DFT results

BEEF-vdW run on Br1 F2 Na1 (P63/mmc) finished: lowest q = 0 optical phonon frequency ν_opt (minus sign if imaginary) = -54.09 1/cm
MACE-MPA-0 (machine-learned potential) run on ordered Zr2Ge0.5Si0.5 (I422) finished: atomic volume = 19.8 Å3/atom
HSE06 hybrid DFT run on B2 CoFe (Pm-3m), +1.2% biaxial strain in the (110) plane (remark: without LO-TO splitting) finished: highest optical phonon frequency at Γ = 276 1/cm
HSE06 hybrid DFT run on Al2 Ca1 Cu4 Hf1 (P-6m2) finished: N(E) within ~0.2 eV of EF = 0.363 states/eV per atom
DFT (PBEsol) run on Pd2 Pt1 (Cmcm), fixed PtNi2 cell finished: lowest q = 0 optical phonon frequency ν_opt (minus sign if imaginary) = 166.7 1/cm
DFT (PBEsol) run on Lu1 S4 Ta1 (P2/c) finished: CBM effective mass = 1.24 m0
HSE06 hybrid DFT run on Ga2AlPSb2 (Imm2) finished: calculated band gap Eg = 0.93 eV
r2SCAN meta-GGA run on SnSi2 (P3m1) finished: calculated lowest direct bandgap = 0.354 eV
r2SCAN+D3(BJ)-ATM run on O5 Sb2 (Fdd2), +2% (001) biaxial strain finished: one-third of the trace of the high-frequency dielectric tensor = 4.063, isotropically averaged refractive index n(λ → ∞) = 2.016 [observed: unstrained O5 Sb2 (C2/c): refractive index = 2 (at 589 nm)]
LAK run on Ba1 Cd2 O3 (P-3m1) finished: CBM effective mass = 0.27 m0
HSE06 hybrid DFT run on Cd1 N2 Sn1 (I-42d) finished: heat of formation = 0.26 eV per atom
r2SCAN meta-GGA run on Mn2 Si1 W1 (Fm-3m) (remark: without LO-TO splitting) finished: highest optical phonon frequency at Γ = 354 1/cm